Pb3ZnSTe3 [#38]; MS1; ΔHf: -0.35 eV atom⁻¹
SnCGeSi5 [#25], +2.25% shear, axes [001] and [010]; r²SCAN; electronic DOS in a window of about ±0.2 eV centered on the Fermi energy: 0.060 states/eV per atom; E_strain: 2.266 meV/atom; shear stress: 1.688 GPa
RuCo2Ni2 [R-3m], +0.8% biaxial strain in the (0001) plane; GGA-PBEsol; mean atomic volume: 11.3 Å3/atom
SnGe2SeTeS [#8]; optB86b-vdW; electronic DOS in a window of about ±0.4 eV centered on the Fermi energy: 0.083 states/eV per atom
Ti3Ag [#223]; WC; electronic DOS in a window of about ±0.2 eV centered on the Fermi energy: 1.249 states/eV per atom
Nb4MoN5 [#38]; MACE-MPA-0 (machine-learned potential); bulk modulus K: 396 GPa
VMoC [#157]; GGA-PBEsol; lowest optical-branch frequency at the BZ center (negative for an imaginary mode): 168.5 cm^-1; basal-plane ρe-ph at 300 K: 39.79 uOhm cm; phonon-limited electrical resistivity ρc at 300 K: 31.24 uOhm cm; λep: 0.503; electronic MFP λe (T = 300 K): 3.283 nm
SrCaPt3Zn [#160], uniaxial [1-100] strain of +1.5%; r²SCAN (remark: without LO-TO splitting); maximum zone-center phonon frequency (no LO-TO splitting): 217 cm^-1